Zr(NEtMe)4 adsorbed on Si(100)-(2×1), with one Cl on each dimer atom, coverage 0.42 per nm², intact / r²SCAN+rVV10 (remark: the gap nearly closes, so it's sensitive to the cell and method) / d_min(H_ads···Cl_surf), nonbonded 2.80 Å / largest Zr-N bond length change, adsorbed minus free molecule 0.018 Å / largest C-H bond length change, adsorbed minus free molecule 0.010 Å